C16H24N6O8 (P-1); r2SCAN+rVV10; theoretical band gap 3.8 eV
copper tin tungsten sulfide (Cu6SnWS8) (F-43m); HSE06 hybrid DFT; theoretical band gap 1.6 eV
Y3RuCu2 intermetallic (P4/mmm); r2SCAN meta-GGA; theoretical band gap 0.0 eV
ZnNiP4O12 (C2/c); HSE06 hybrid DFT; theoretical band gap 6.1 eV
potassium calcium tin sulfide (K2CaSnS4) (I-42m); HSE06 hybrid DFT; theoretical band gap 3.6 eV
BaCaPBr (R3m); HSE06 hybrid DFT; theoretical band gap 2.1 eV
sodium lithium ruthenium chloride (NaLiRuCl6) (P-31c); HSE06 hybrid DFT; theoretical band gap 1.7 eV
lanthanum gallium titanium oxide (LaGaTiO5) (C2/c); HSE06 hybrid DFT; theoretical band gap 4.5 eV